substrate-free HfO<sub>2</sub> film with a thickness of 6 cation layers, cut parallel to the (100) plane of the polar Pca21 crystal, polar along c, each face carrying 3 H<sub>2</sub>O per 25 Å² surface cell / r²SCAN+rVV10 (remark: not checked against measurements) / energy relative to the bulk monoclinic (P21/c) phase and free H2O at 0 K: -105.1 meV per cation / energy of the crystal that it was cut from relative to the bulk monoclinic (P21/c) phase: 44.8 meV per cation
a free-standing (010) film of 6 cation layers cut from monoclinic (P21/c) Hf0.5Zr0.5O2, Hf and Zr in alternate planes, with 2 H2O taken up on each face per 27 Å² cell / PBEsol on r²SCAN+rVV10 geometries (remark: not checked against measurements) / energy relative to the bulk monoclinic (P21/c) phase and free H2O at 0 K: -64.0 meV per cation